DFT results

HSE06 hybrid DFT gives monoclinic Pb4Cd2Se3Te3 (space group #8) an atomic volume of 29.7 Å^3/atom. GGA-PBEsol gives tetragonal LaCo2Ga2B (space group #123) (applied [100]–[001] shear of +1.12%) (remark: without LO-TO splitting) a highest optical phonon frequency at Γ of 560 cm⁻¹. GGA-PBEsol gives tetragonal ScIn4N5 (space group #119) a ΔH_f of -0.33 eV/atom. GGA-PBEsol predicts that tetragonal IrIn2 (space group #140) has a ρ of 11.89 g cm⁻³, a ⟨d_NN⟩ of 2.775 Å, an a-axis length of 6.425 Å, a c-axis lattice parameter of 5.708 Å and an avg. NN distance at the Ir site (10 neighbors) of 2.791 Å.